Computed values

Calculations on one Cl adatom on the Se-terminated face of free-standing Janus WSSe monolayer (2H phase) with HSE (remark: such values missed their lab check) yield a (0/−1) acceptor level above the valence band of 0.79 eV, a (0/−1) acceptor level below the conduction band of 1.45 eV and a position of the 0/-1 defect transition level relative to E_vac of -5.03 eV.

With PBE0-D3(BJ)//ωB97X-D3(BJ), we obtain for the gas-phase adduct of TaCl5 with CH3CH2OH preceding protonolysis to Ta(CH3CH2O)Cl4 and HCl (singlet) (remark: not checked against measurements) a relative enthalpy ΔH at 298 K (isolated reactants taken as zero) of -86.1 kJ mol⁻¹.

With binary-encounter-Bethe (BEB) theory on G0W0 levels//ωB97X-D3(BJ), we obtain for gaseous V(SH)3 (name: tris(sulfanyl)vanadium) (remark: not checked against measurements) a total electron-impact ionization cross section Q_ion(70 eV) of 16.5 Å², a total electron-impact ionization cross section Q_ion(100 eV) of 15.7 Å², a total electron-impact ionization cross section Q_ion(200 eV) of 12.1 Å², a total electron-impact ionization cross section Q_ion(500 eV) of 6.95 Å² and a total electron-impact ionization cross section Q_ion(1000 eV) of 4.18 Å².

Calculations on 2H-CdS (P6₃mc) with I substituting for 2.78% of the S, 5.5×10²⁰ cm⁻³ (periodic array of neutral dopants, at the undoped r2SCAN+rVV10 lattice, no spin-orbit coupling) with HSE06 on r2SCAN geometries (remark: not checked against measurements) yield a number of free electrons per dopant atom of 1 and a theoretical energy gap of the pure host crystal of 2.215 eV.

Calculations on the reaction CoCp(CO)2* → Co(CO)2* + (Cp)* on Si-terminated CoSi2(111) precovered with 16.1 Si per nm² (1.49 nm² cell) with harmonic transition-state theory on optB88-vdW//rev-vdW-DF2 (remark: the same calculation in rev-vdW-DF2 missed its lab check on clean surfaces' barriers; DFT didn't follow the whole path; may be too fast, as any rise to the separated fragments isn't counted) yield a base-10 logarithm of the forward reaction rate constant in s⁻¹ at 200 °C of 9.3, a base-10 logarithm of the forward reaction rate constant in s⁻¹ at 300 °C of 9.9, a base-10 logarithm of the forward reaction rate constant in s⁻¹ at 400 °C of 10.3 and a log10 of the reactive sticking coefficient at 300 °C of -0.4.

With RPBE on rescaled r2SCAN geometries, we obtain for decohesion between adjacent (10-10) planes in trigonal Al3Ni2 [P-3m1] (D513 structure, cut between atomic planes 1.16 Å apart, with Al outermost on one side and Ni and Al on the other, reconstructed in a cell of 6.30 × 6.30 Å at 101°) (remark: not checked against measurements) a work of cleavage into two relaxed surfaces with the energetically most favourable structure found at the r2SCAN level of 3.21 J m-2.

Calculations on the silylation Ni(acac)2 + SiH2Cl2 → Ni(SiHCl2)(acac) + acacH in the gas phase (Hacac: acetylacetone (enol), acac: acetylacetonate) with PW6B95-D3(BJ)//ωB97X-D3(BJ) (remark: not checked against measurements; the saddle lies below the separated products; a ground state's spin is unsure) yield an enthalpy barrier at 298 K with respect to the free reactants on the triplet potential energy surface of 121.7 kJ mol⁻¹.

Calculations on the gas-phase ligand exchange SnH3(CH3) + SiH4 → SnH4 + SiH3CH3 with PW6B95-D3(BJ)//ωB97X-D3(BJ) (remark: not checked against measurements) yield a ΔH‡(298 K) relative to separated reactants on the singlet surface of 259.5 kJ mol⁻¹.

Calculations on a Zn atom (bonded to 4 O; 2.93 Å from the defect) at an O vacancy holding one H (charge +1; as H on metal; the missing O was bonded to 2 In and 2 Zn; nearest metals Zn at 2.0 Å, In at 2.1 Å, Zn at 2.1 Å, In at 2.5 Å and Zn at 2.9 Å) in amorphous In-Zn-O with In:Zn = 1:2 with r²SCAN (remark: such values missed their lab check; a learned potential made the glass) yield a nuclear quadrupole coupling constant C_Q of ⁶⁷Zn of 21.4 MHz and an electric-field-gradient (EFG) asymmetry η of 0.45.

Calculations on a Hf atom (bonded to 4 N, and to O of the surface) of intact adsorbed Hf(NEtMe)4 on hydroxylated monoclinic HfO2(-111), with 2.3 terminal OH, 2.3 bridging OH and 2.3 H2O per nm² (coverage 0.76 per nm²) with r2SCAN on r2SCAN+rVV10 geometries (remark: at best metastable, as a reacted form is lower; a bond of the surface opens) yield a ground-state partial charge on Hf from Bader analysis of 2.39 e, a Bader charge on Hf in the core-hole state, including the charge of the hole of 2.38 e and a change in adsorbate Bader electron population from the ground state to the core-hole state (overestimates electron transfer) of 0.15.

Calculations on gaseous BMe2(OSiH3) (name: dimethyl(siloxy)borane) with binary-encounter-Bethe (BEB) theory on G0W0 levels//ωB97X-D3(BJ) (remark: not checked against measurements) yield a total electron-impact ionization cross section Q_ion(12 eV) of 0.118 Å², a total electron-impact ionization cross section Q_ion(15 eV) of 1.30 Å², a total electron-impact ionization cross section Q_ion(20 eV) of 4.61 Å², a total electron-impact ionization cross section Q_ion(30 eV) of 9.36 Å², a total electron-impact ionization cross section Q_ion(50 eV) of 13.1 Å² and a total electron-impact ionization cross section Q_ion(70 eV) of 13.9 Å².

With HSE, we obtain for Mg on B's site next to O on N's site in h-BN [P63/mmc] (at the measured lattice, charge -1, spin 1/2, about Cs symmetry, nucleus: N with 3 B at 1.43 to 1.48 Å, 1.48 Å from the atom with the most spin, mean of 2 alike) a principal component of A(¹⁴N) with the smallest absolute value of 8.51 MHz, a ¹⁴N HFC principal value A_ii (second largest in magnitude) of 8.74 MHz, an A(¹⁴N) principal value (largest in magnitude) of 14.3 MHz and a part of the ¹⁴N hyperfine constant a_iso due to core-electron spin polarization of -1.19 MHz.